| crystal | case | functional | remark | ΔETS relative to the clean surface (gas-phase reference for both) [eV] |
|---|---|---|---|---|
| elementary step CH3OH* → CH2OH* + H* over Ru(10-15) in the presence of 1.8 adsorbed PhEt molecules per nm² | 1.69 nm² cell, PhEt: ethylbenzene | RPBE//rev-vdW-DF2 | the clean surface's cell may differ in width | 0.60 |